Simulation summary

We ran r²SCAN+SOC on F4 H2 O3 Te2 in Fdd2 and found that its bandgap (r2SCAN, SOC included) is 5.08 eV.

When ordered Sn₀.₅Ge₀.₅Se in Pmc2₁ is calculated with HSE06, the calculated minimum direct energy gap is 1.48 eV, the calculated band gap with SOC is 1.10 eV and the calculated lowest direct energy gap with spin–orbit effects is 1.41 eV.

When RbPH2 in C2/c is calculated with HSE06, the calculated E_gap is 3.0 eV.

We ran r2SCAN on ZrCuGa5 in P4/mmm and found that its plasma frequency is 6.06 eV, its √⟨v_F²⟩ is 8.54 ×10⁵ m/s, its ρ·λ is 12.2 ×10⁻¹⁶ Ω m², its ωp,min is 5.34 eV, its largest intraband plasma frequency is 6.38 eV and its ρ × λ (best axis) is 11.6 ×10⁻¹⁶ Ω m².